Simulation summary

formula & system & method & remark & calculated mean energy of the majority-spin Mn d level in the gap above the valence band edge [eV] & calculated bottom of the majority-spin Mn d level in the gap, above the valence band edge [eV] & calculated majority-spin Mn d gap-level top, E − E_VBM [eV] & filling of the majority-spin Mn d level in the gap [%] & share on Mn of the majority-spin Mn d level in the gap [%] \\
\hline
2H-WS2 (P63/mmc) with Mn on 4.17% of the W sites (7.7×10²⁰ cm⁻³) & bulk layered crystal, periodic array of neutral dopants, at the undoped r2SCAN+rVV10 lattice, site symmetry mm2, no spin-orbit coupling & LAK on r²SCAN+rVV10 geometries & not checked against measurements; another form is close in energy, and other methods may prefer it; the valence band edge is ill-defined & 0.79 & 0.63 & 0.91 & 0.0 & 51 \\